Simulation summary

According to TASK, SnMgS2 [P4mm] has a calculated band gap of 1.6 eV. According to DFT-PBEsol, In5GaN3As3 [Cm] has a formation energy of 0.0 eV per atom. At the DFT-r2SCAN level, a sheet of GaTe shows a lattice constant a of 4.087 Å, a mean distance to the nearest neighbour of 2.554 Å, a height between the outermost atoms of 4.948 Å, a shortest distance from Ga to its first shell of neighbours of 2.433 Å and a longest distance from Ga to its first shell of neighbours of 2.674 Å. As measured, unstrained NiFe (tetrataenite, P4/mmm) has a density of 8.275 g/cm³ (calculated from cell). According to DFT-PBEsol, NiFe [Fmmm] (+1% uniaxial strain along [100]) has a lattice constant a of 4.967 Å, a lattice constant b of 6.986 Å, a lattice constant c of 10.00 Å, a density of 8.767 g/cm³, a mean distance to the nearest neighbour of 2.452 Å and a shortest distance from Fe to its first shell of neighbours of 2.445 Å. At the PBE+D3(BJ) level, Mo1 Nb1 Se2 Te2 [P-6m2, hexagonal] shows a lowest optical phonon at the zone centre (negative if imaginary) of 28.54 cm⁻¹. According to B3LYP, ordered Cd0.5Zn0.5O [R3m, rhombohedral] (uniaxial strain ∥ [0001]: +3%, transverse dimensions constant) has a calculated band gap of 1.6 eV. According to HSE06@PBE, SnCdS2 [R-3m] has a calculated band gap of 0.7 eV. According to DFT-PBE, I3 P3 Sc8 [C2/m, monoclinic] (under uniaxial strain of -1.5% in the [001] direction) has a lattice constant a of 25.62 Å, a lattice constant b of 3.764 Å, a lattice constant c of 6.966 Å, a density of 4.190 g/cm³, a mean distance to the nearest neighbour of 2.697 Å and a shortest distance from Sc to its first shell of neighbours of 2.592 Å.